First-principles data

formula, space group, case, functional, result
Co2Ti2SiGe, Pmc21, "SL with (m, n) = (4, 4)", LDA, DOS within ~0.4 eV of E_F 0.777 states/eV per atom
CuCeOS, P4/nmm, -, r²SCAN, DOS within ~0.4 eV of E_F 0.700 states/eV per atom; spin polarization ratio near the Fermi energy 95.49 %; highest spin magnetic moment among all atomic sites 0.915 μB
LaPdAlGa intermetallic, Amm2, "SL with (m, n) = (1, 1)", BLYP, DOS within ~0.4 eV of E_F 0.728 states/eV per atom
Ba3PtPd4Au4, C2/m, 1 + 1 superlattice, MS1, DOS within ~0.4 eV of E_F 0.329 states/eV per atom